At the r2SCAN+U level, tavorite FO₄PV shows a computed lowest direct bandgap of 1.26 eV.
According to HSE06, ordered Na₀.₂₅Li₀.₇₅MnF₅ (space group I4₁/a, tetragonal) has a computed lowest direct bandgap of 4.08 eV.
According to HSE06, BaCaO₄Si (space group P3, trigonal) has a computed lowest direct bandgap of 6.38 eV.
According to HSE06, Li2BeF4 (space group Pnma) has a computed lowest direct bandgap of 11.02 eV.